First-principles data

Ba4PTe2I [I4/mmm] by PBEsol (remark: doubtful) → ε_∞ (isotropic average) 6.817, directionally averaged long-wavelength refractive index 2.611
Au2KP2 [I4/mmm] by r²SCAN → mean atomic volume 20 Å³ per atom
Au2AgCoIn2 [P-4m2] by optB88-vdW (remark: not the ground state) → calculated energy gap 0.0 eV
W2RuNi [P4/mmm] by HSE06 → lowest ω_opt(Γ) (< 0 if imaginary) 112.6 cm-1
InSc2Y3N6 [P3m1] by PBEsol (remark: doubtful) → ε_∞ (isotropic average) 11.16, isotropic average of the lattice thermal conductivity tensor at 300 K 8.226 W/(m K), lattice contribution to the thermal conductivity normal to the c axis at 300 K 9.295 W/(m K), c-axis lattice thermal conductivity at 300 K 6.089 W/(m K), mean κ_lat of the monoisotopic crystal at T = 300 K 8.229 W/(m K), directionally averaged long-wavelength refractive index 3.340
WNbS4 [Amm2] by PBEsol+DMFT → largest long-lived d-shell local moment in the paramagnetic state 0.226 μB, max. d-shell μ_inst 1.688 μB, quasiparticle mass renormalisation 1.131
anti-ThCr2Si2-type BiLa2O2 by PET-OMAD-S (machine-learned potential) → mean atomic volume 23 Å³ per atom
Sn8Co3Fe [P422] by PBEsol → mean density of states in a window of roughly ±0.4 eV centred on E_F 0.705 states/eV per atom, shear modulus (VRH average) 66.12 GPa, Hill Young's modulus E_H 167.7 GPa, highest Γ-point phonon frequency of the simulation cell 234.4 cm-1, ΔE_mix vs. I4/mcm FeSn2 and I4/mcm CoSn2 11.20 meV per atom, isotropic Poisson ratio (VRH) 0.268
Al5PtWTi [Pmm2] by HISS → mean density of states in a window of roughly ±0.2 eV centred on E_F 0.373 states/eV per atom
anticotunnite lithia by PBEsol → static dielectric constant κ 14; vs lab value: Li2O (Fm-3m): static permittivity 8.1 (single crystal, 298 K)
TiWCu2Ge4 [P4mm] by PBEsol (remark: without LO-TO splitting) → highest phonon wavenumber at q = 0 (without LO–TO splitting) 279 cm-1
LuH2I [R-3m] by r2SCAN+D3(BJ) → electron band mass 1.62 m_0
Hg7S5Te2 [R3m] by PET-MAD-S 1.6 (machine-learned potential) → shear modulus (VRH average) 13.56 GPa, Hill Young's modulus E_H 37.16 GPa, elastic constant C11 71.36 GPa, elastic constant C12 37.53 GPa, elastic constant C13 33.07 GPa, elastic constant C33 78.32 GPa
BaHfS3 (barium hafnium sulfide) [Cmmm] by PBEsol → calculated E_g^dir 0.679 eV
L21 AlIr2Mn by vdW-DF2 → mean density of states in a window of roughly ±0.2 eV centred on E_F 0.680 states/eV per atom, average v_F 2.415 10⁵ m/s, near-E_F spin polarization 94.64 %, highest spin moment of any atom 3.372 μB
HIrSSe [R3m] by MS-PBEl → formation energy -0.2 eV per atom